Calculated properties

Within LAK on r²SCAN geometries, an O atom (bonded to 1 Ga and 2 Zn; 3.30 Å from the defect) at interstitial H (charge -1; as a hydroxyl; nearest metals Ga at 2.6 Å, Zn at 2.6 Å, Zn at 2.7 Å, In at 3.0 Å and Ga at 3.2 Å) in non-crystalline InGaZnO4 (remark: such values missed their lab check; a learned potential made the glass; it may ionize in a larger cell; metals trap two of the electrons, and in HSE06 such forms are almost never as stable as charge +1; includes a lasting rearrangement of the glass) is found to have a quadrupole coupling C_Q of ¹⁷O of -3.86 MHz.
Within DFT (r2SCAN), an O atom (bonded to 2 In and 1 Zn at 2.01 to 2.12 Å) in amorphous 3:1:2 indium-gallium-zinc oxide (quenched sample no. 5, free of defects) (remark: such values missed their lab check; a learned potential made the glass) is found to have a quadrupole coupling C_Q of ¹⁷O of 5.57 MHz and a field-gradient asymmetry η of 0.71.